Calculated properties

r2SCAN+rVV10 predicts that a free-standing (01-11) film of 6 cation layers cut from hexagonal (P-3m1) La2O3 (indexed on a 3.9 × 3.9 × 6.1 Å cell, 2×1 cell, with 3 HF taken up on each face per 55 Å² cell) (remark: not checked against measurements) has a mean bond length in cation plane 1 from each surface, averaged over both sides of 2.448 Å, a mean bond length in cation plane 2 from each surface, averaged over both sides of 2.447 Å and a mean bond length in cation plane 3 from each surface, averaged over both sides of 2.452 Å.